We ran r2SCAN+SOC on Hf$_{5}$Zr$_{2}$N$_{7}$ [I4/mmm, No. 139] and found that its density of states within about 0.4 eV of the Fermi level is 0.297 states/eV per atom. We ran DFT (r2SCAN) on Mn replacing Mg in CsCl-type MgTb (6.25% Mn-doped) and found that its density of states within about 0.4 eV of the Fermi level is 2.152 states/eV per atom, its spin polarisation near the Fermi level is -59.27 %, its net spin moment of the cell is 108.2 μB and its largest spin moment on one atom is 6.195 μB. We ran DFT (r2SCAN) on S replacing Sb in Th3P4-type Th$_{3}$Sb$_{4}$ (on 1 of 16 sublattice sites) and found that its lattice constant a is 9.426 Å, its mean distance from the doped site to its 9 nearest neighbours is 3.370 Å and its change in volume per atom is -1.227 %. We ran DFT-PBEsol on a RhAl$_{4}$Ge(1 1 0) slab [I4$_{1}$/amd, No. 141] (8.4 Å thin film) and found that its work function is 4.39 eV. When Nb$_{2}$Pt [C2/m, No. 12] is calculated with hybrid DFT (HSE06), the density of states within about 0.4 eV of the Fermi level is 0.616 states/eV per atom. We ran DFT (r2SCAN) on MgCdZn$_{2}$Te$_{4}$ [P3m1, No. 156] and found that its energy of formation is -0.66 eV per atom. We ran DFT-PBEsol on the (11-20) surface of TlCdInBr6 [P312] (14.0 Å film) and found that its surface energy is 0.13 J/m². We ran EAM (force field) on a Ni$_{6}$Cu$_{5}$Al(0 0 1) slab [Immm, No. 71] (10.7 Å thin film) and found that its surface energy is 1.70 J/m². We ran r2SCAN+SOC on Nb$_{3}$W$_{2}$Mo$_{2}$ [R$\bar{3}$m, No. 166] (remark: doubtful: it includes the strain energy of another functional's geometry) and found that its energy of formation is -0.08 eV per atom. When the (110) surface of Mn2As2O7 [C2/m] (15.7 Å film) is calculated with r2SCAN+rVV10 (remark: not the ground state), the net moment is 0.91 μB per atom. We ran DFT (r2SCAN) on Ru2RhCo3Al6 [Pm] and found that its lattice constant a is 6.475 Å, its lattice constant b is 2.933 Å and its lattice constant c is 8.204 Å. We ran r2SCAN+rVV10 on a neutral Fe vacancy in BaFeRhAs$_{2}$ [I$\bar{4}$m2, No. 119] (vs. pure elements, 25 atoms/cell) (remark: doubtful: a missing or small moment may come from starting with too little spin, or none) and found that its defect formation energy is 0.18 eV. When the (110) surface of Y2NiF8 [C2/m] (16.5 Å film) is calculated with r2SCAN+rVV10, the largest spin moment on one atom is 1.751 μB. When a neutral Cu-on-Nb antisite in NbPdCu4 [F-43m] (24-atom cell, from the pure elements) is calculated with PET-MAD-S 1.6 (machine-learned potential), the defect formation energy is 1.32 eV. When Nb$_{4}$CoIr$_{3}$Pb$_{4}$ [P$\bar{4}$3m, No. 215] is calculated with MS2, the volume is 19.8 Å³ per atom. When Ge replacing Bi (site 2 of 2) in CuBi$_{4}$Te$_{7}$ [P$\bar{3}$m1, No. 164] (on 1 of 12 sublattice sites) is calculated with TM (remark: doubtful: it includes the strain energy of another functional's geometry), the substitution energy is 0.65 eV.